Q: What does GGA-PBEsol give for the Sc_Se^{×} defect (5-fold site) in La3ScSe8Y3 (R-3m, no. 166) (30 atoms/cell)?
A: The mean density of states in a window of roughly ±0.4 eV centred on E_F is 0.542 states/eV per atom.

Q: What does WC give for the (010) Al6Co5Fe surface (Cmmm, no. 65) (film 6.0 angstroms in thickness) (remark: doubtful: it includes the strain energy of another functional's geometry)?
A: The surface energy γ is 2.61 J m-2.